monoclinic (P21/c) ZrO2 with Lu on 6.25% of the cation sites and Nb on 6.25% of the cation sites, stress-free, one quasi-random Zr28Lu2Nb2O64 cell / r2SCAN meta-GGA / average low-frequency dielectric constant at constant strain: 20.8 / smallest principal static relative permittivity, strain-clamped: 16.8 / middle eigenvalue of the static dielectric tensor at fixed strain: 22.0 / largest principal static dielectric constant at fixed strain: 23.7
polar orthorhombic (Pca21) Hf0.5Zr0.5O2 with Ga on 6.25% of the cation sites and compensating vacancies on 1.56% of the O sites, (001) film at 0% biaxial strain, one quasi-random Hf15Zr15Ga2O63 cell / r2SCAN meta-GGA (remark: not checked against measurements) / average low-frequency dielectric constant at constant strain: 25.2 / static dielectric constant perpendicular to the film plane at constant strain: 28.7 / average ion-clamped dielectric constant ε_∞: 4.81 / low-frequency dielectric constant along [100], the long axis, at constant strain: 20.6 / static dielectric constant along b at fixed strain: 26.3 / static dielectric constant along the polar c axis at fixed strain: 28.7
polar orthorhombic (Pca21) ZrO2 with La on 6.25% of the cation sites and Mo on 3.12% of the cation sites, stress-free, one quasi-random Zr29La2MoO64 cell / DFT-LDA / average low-frequency dielectric constant at constant strain: 27.3 / low-frequency dielectric constant along [100], the long axis, at constant strain: 22.9 / static dielectric constant along b at fixed strain: 29.9 / static dielectric constant along the polar c axis at fixed strain: 29.1
t-ZrO2:La (P42/nmc) with 6.25% La on the cation sublattice and 1.56% charge-compensating V_O on the O sublattice, stress-free, one quasi-random Zr30La2O63 cell / DFT (PBEsol) (remark: the same calculation in r2SCAN+rVV10 missed its lab check) / average low-frequency dielectric constant at constant strain: 53.4 / smallest principal static relative permittivity, strain-clamped: 22.6 / middle eigenvalue of the static dielectric tensor at fixed strain: 65.2 / largest principal static dielectric constant at fixed strain: 72.5
monoclinic ZrO2 (P21/c) alloyed with Sc and Ta at 6.25% and 6.25% of the metal sites, respectively, stress-free, one quasi-random Zr28Sc2Ta2O64 cell / HSE06 hybrid DFT / average low-frequency dielectric constant at constant strain: 19.5 / smallest principal static relative permittivity, strain-clamped: 16.3 / middle eigenvalue of the static dielectric tensor at fixed strain: 20.3 / largest principal static dielectric constant at fixed strain: 22.0
rutile TiO2, (111) film at 0% biaxial strain, space group I212121, the ideal rutile cell's axes a ≤ b, single domain at 0 K and fixed strain / DFT (PBEsol) (remark: the same calculation in r2SCAN+rVV10 missed its lab check; its symmetry isn't settled; undoped rutile TiO2 comes out much too soft) / mean static relative permittivity: 482 / total (electronic + ionic) out-of-plane dielectric constant: 600 / zero-frequency relative permittivity along a: 288 / static relative permittivity along the b axis: 288 / static relative permittivity along the c axis: 870
monoclinic (P21/c) ZrO2 with In on 12.5% of the cation sites and Ta on 12.5% of the cation sites, stress-free, one quasi-random Zr24In4Ta4O64 cell / DFT-LDA / average low-frequency dielectric constant at constant strain: 20.0 / smallest principal static relative permittivity, strain-clamped: 16.2 / middle eigenvalue of the static dielectric tensor at fixed strain: 21.3 / largest principal static dielectric constant at fixed strain: 22.7
O-deficient monoclinic ZrO2 (P21/c) with 1.56% of O sites vacant and uncompensated, stress-free, Zr32O63 cell / HSE06 hybrid DFT (remark: not checked against measurements) / average low-frequency dielectric constant at constant strain: 19.2 / average ion-clamped dielectric constant ε_∞: 4.67 / smallest principal static relative permittivity, strain-clamped: 16.1 / middle eigenvalue of the static dielectric tensor at fixed strain: 19.8 / largest principal static dielectric constant at fixed strain: 21.6
HfO2 (polar orthorhombic, No. 29) doped with Al on 6.25% of cation sites and F on 3.12% of anion sites, stress-free, one quasi-random Hf30Al2O62F2 cell / r²SCAN+rVV10 / average low-frequency dielectric constant at constant strain: 21.6 / low-frequency dielectric constant along [100], the long axis, at constant strain: 19.5 / static dielectric constant along b at fixed strain: 22.7 / static dielectric constant along the polar c axis at fixed strain: 22.6
tetragonal (P42/nmc) HfO2 with Sc on 3.12% of the cation sites and F on 1.56% of the anion sites, stress-free, one quasi-random Hf31ScO63F cell / r²SCAN+rVV10 (remark: this method missed its lab check; linear only in small fields; functionals disagree widely) / average low-frequency dielectric constant at constant strain: 99.8 / smallest principal static relative permittivity, strain-clamped: 17.0 / middle eigenvalue of the static dielectric tensor at fixed strain: 108.1 / largest principal static dielectric constant at fixed strain: 174.4
t-Hf0.5Zr0.5O2:Ca (P42/nmc) with 3.12% Ca on the cation sublattice and 1.56% charge-compensating V_O on the O sublattice, clamped to the polar phase's (111) plane at -1% biaxial strain, in its own lowest orientation, one quasi-random Zr16Hf15CaO63 cell / DFT (PBEsol) (remark: the same calculation in r2SCAN+rVV10 missed its lab check; the tetragonal cell is distorted, and is tetragonal only on average) / average low-frequency dielectric constant at constant strain: 32.5 / static ε_zz at fixed strain, z along the film normal and the fourfold axis at about 55° to z: 30.5 / smallest principal static relative permittivity, strain-clamped: 23.2 / middle eigenvalue of the static dielectric tensor at fixed strain: 32.5 / largest principal static dielectric constant at fixed strain: 41.6
t-Hf0.5Zr0.5O2:Sr (P42/nmc) with 3.12% Sr on the cation sublattice and 1.56% charge-compensating V_O on the O sublattice, clamped to the polar phase's (001) plane at +1% biaxial strain, in its own lowest orientation, one quasi-random Zr16Hf15SrO63 cell / DFT-LDA (remark: the same calculation in r2SCAN+rVV10 missed its lab check; the tetragonal cell is distorted, and is tetragonal only on average) / average low-frequency dielectric constant at constant strain: 32.4 / static κ normal to the film at fixed strain, in-plane fourfold axis: 42.1 / smallest principal static relative permittivity, strain-clamped: 19.8 / middle eigenvalue of the static dielectric tensor at fixed strain: 34.8 / largest principal static dielectric constant at fixed strain: 42.5
polar o-ZrO2 with 12.5% of the cations replaced by La and 3.12% of the O sites left vacant as compensation, (001) film at 0% biaxial strain, one quasi-random Zr28La4O62 cell / r²SCAN+rVV10 (remark: not checked against measurements; the polar phase is strongly distorted) / average low-frequency dielectric constant at constant strain: 29.6 / static dielectric constant perpendicular to the film plane at constant strain: 34.7 / average ion-clamped dielectric constant ε_∞: 4.94 / low-frequency dielectric constant along [100], the long axis, at constant strain: 23.8 / static dielectric constant along b at fixed strain: 30.4 / static dielectric constant along the polar c axis at fixed strain: 34.7
monoclinic P21/c Hf0.5Zr0.5O2 doped with 18.8% Ge on the cation sites, stress-free, one quasi-random Hf13Zr13Ge6O64 cell / r²SCAN+rVV10 (remark: the monoclinic phase is strongly distorted) / average low-frequency dielectric constant at constant strain: 18.7 / smallest principal static relative permittivity, strain-clamped: 15.5 / middle eigenvalue of the static dielectric tensor at fixed strain: 19.3 / largest principal static dielectric constant at fixed strain: 21.3
O-deficient, Yb-doped monoclinic Hf0.5Zr0.5O2 (P21/c), 6.25% of cation sites holding Yb and 1.56% of O sites empty for charge neutrality, stress-free, one quasi-random Hf15Zr15Yb2O63 cell / r2SCAN meta-GGA / average low-frequency dielectric constant at constant strain: 18.6 / smallest principal static relative permittivity, strain-clamped: 15.6 / middle eigenvalue of the static dielectric tensor at fixed strain: 19.4 / largest principal static dielectric constant at fixed strain: 20.8
polar o-ZrO2 with 6.25% of the cations replaced by Er and 1.56% of the O sites left vacant as compensation, (001) film at -2% biaxial strain, one quasi-random Zr30Er2O63 cell / r2SCAN meta-GGA (remark: not checked against measurements) / average low-frequency dielectric constant at constant strain: 24.4 / static dielectric constant perpendicular to the film plane at constant strain: 28.2 / average ion-clamped dielectric constant ε_∞: 4.96 / low-frequency dielectric constant along [100], the long axis, at constant strain: 20.3 / static dielectric constant along b at fixed strain: 24.6 / static dielectric constant along the polar c axis at fixed strain: 28.2